GW (G0W0 from r2SCAN) gives a (001) film of Sr2SbBr (about 10 Å thick ({100} on the underlying cubic axes), with P for the outermost Sb) a calculated band gap of 2.5 eV. r²SCAN gives GaSrF5 (C2/c) a lattice constant a of 9.255 Å, a lattice constant b of 6.656 Å and a lattice constant c of 7.778 Å. r²SCAN predicts that GaRh3 (Pmmn) has a lattice constant a of 4.396 Å, a lattice constant b of 5.463 Å, a lattice constant c of 4.591 Å, a density of 11.40 g/cm³, a mean distance to the nearest neighbour of 2.662 Å and a shortest distance between two atoms of 2.662 Å. HSE12 predicts that WTaGe (P-62m) has a calculated band gap of 0.0 eV.